Within PET-OMAD-S (machine-learned potential), orthorhombic Ga5 N4 P1 (space group Imm2) is found to have an arithmetic mean of the Voigt and Reuss shear moduli of 81.40 GPa, a Young's modulus E in the Hill approximation of 206.4 GPa, a Voigt-Reuss-Hill Poisson ratio ν$_{VRH}$ of 0.268, an empirically estimated Vickers hardness of 12.29 GPa, an aggregate compressional wave velocity V$_P$ of 6.736 km/s and a polycrystalline shear wave velocity of 3.791 km/s.
rhombohedral Ba2 Cu3 (space group R$\bar{3}$m) was studied in MACE-MPA-0 (machine-learned potential), where its arithmetic mean of the Voigt and Reuss shear moduli equals 13.15 GPa, its Young's modulus E in the Hill approximation equals 33.80 GPa, its single-crystal elastic constant C11 equals 43.45 GPa, its single-crystal elastic constant C12 equals 19.91 GPa, its single-crystal elastic constant C13 equals 17.90 GPa and its single-crystal elastic constant C33 equals 38.18 GPa.
monoclinic Be1 Cu2 Ge1 Se2 Te2 (space group C2) was studied in PET-OMat-S (machine-learned potential), where its arithmetic mean of the Voigt and Reuss shear moduli equals 27.74 GPa, its Young's modulus E in the Hill approximation equals 71.40 GPa, its highest zone-center phonon frequency of the computed cell equals 440.8 1/cm, its E$_{mix}$ (ref. BeCu$_2$GeTe$_4$ and BeCu$_2$GeSe$_4$, both I$\bar{4}$) equals 21.31 meV/atom, its Voigt-Reuss-Hill Poisson ratio ν$_{VRH}$ equals 0.287 and its aggregate compressional wave velocity V$_P$ equals 4.106 km/s.
Within PET-OMAD-S (machine-learned potential), orthorhombic Al1 In5 P6 (space group Pmm2) is found to have an arithmetic mean of the Voigt and Reuss shear moduli of 32.00 GPa, a Young's modulus E in the Hill approximation of 82.84 GPa, a Voigt-Reuss-Hill Poisson ratio ν$_{VRH}$ of 0.294, an empirically estimated Vickers hardness of 4.833 GPa, an aggregate compressional wave velocity V$_P$ of 4.968 km/s and a polycrystalline shear wave velocity of 2.683 km/s.
Within MACE-MPA-0 (machine-learned potential), orthorhombic Al2 Co2 Pb1 Si1 (space group Imma) is found to have an arithmetic mean of the Voigt and Reuss shear moduli of 52.41 GPa, a Young's modulus E in the Hill approximation of 134.6 GPa, a Voigt-Reuss-Hill Poisson ratio ν$_{VRH}$ of 0.284, an aggregate compressional wave velocity V$_P$ of 4.928 km/s, a polycrystalline shear wave velocity of 2.707 km/s and a θ$_D$ from the mean sound velocity of 358.4 K.
tetragonal Al1 Be1 In1 Te4 (space group I$\bar{4}$) was studied in PBEsol, where its arithmetic mean of the Voigt and Reuss shear moduli equals 20.27 GPa, its Young's modulus E in the Hill approximation equals 51.00 GPa, its single-crystal elastic constant C11 equals 51.77 GPa, its single-crystal elastic constant C12 equals 22.70 GPa, its single-crystal elastic constant C13 equals 28.40 GPa and its single-crystal elastic constant C33 equals 54.94 GPa.
tetragonal Ti2 Zn3 Zr1 (space group P4/mmm) was studied in PBEsol, where its arithmetic mean of the Voigt and Reuss shear moduli equals 50.56 GPa, its Young's modulus E in the Hill approximation equals 133.4 GPa, its single-crystal elastic constant C11 equals 147.6 GPa, its single-crystal elastic constant C12 equals 108.6 GPa, its single-crystal elastic constant C13 equals 111.9 GPa and its single-crystal elastic constant C33 equals 149.2 GPa.
orthorhombic Hf1 Sn1 Ti2 (space group Cmcm) was studied in PET-OMat-S (machine-learned potential), where its arithmetic mean of the Voigt and Reuss shear moduli equals 45.68 GPa, its Young's modulus E in the Hill approximation equals 120.0 GPa, its Voigt-Reuss-Hill Poisson ratio ν$_{VRH}$ equals 0.314, its aggregate compressional wave velocity V$_P$ equals 4.458 km/s, its polycrystalline shear wave velocity equals 2.321 km/s and its θ$_D$ from the mean sound velocity equals 288.6 K.